- Sn₂Si₇C (P1, No. 1), -1.2% equibiaxial strain in (001): DFT-r2SCAN strain energy 3.439 meV atom⁻¹, mean in-plane stress σ∥ (positive = tensile) -2.222 GPa
- GaIn₃Sc₂N₆ (Cm, No. 8), -2.4% equibiaxial strain in (001): DFT-PBEsol (remark: doubtful) strain energy 16.36 meV atom⁻¹